When tetragonal BaCaMo<sub>2</sub>N<sub>2</sub> (P-4m2, No. 115) is calculated with GGA-PBEsol, the volume is 18.5 Å³ per atom. When monoclinic Cu<sub>2</sub>ZnSiS<sub>3</sub>Te (Cm, No. 8) is calculated with optB86b-vdW, the computed smallest direct gap is 0.845 eV. When orthorhombic HgZn<sub>4</sub>S<sub>4</sub>Se (Imm2, No. 44) is calculated with r²SCAN, the mean electron effective mass is 0.16 electron masses. When Cd3Sn (Pm-3m) is calculated with HISS, the lowest optical phonon at the zone centre (negative if imaginary) is 45.81 cm⁻¹.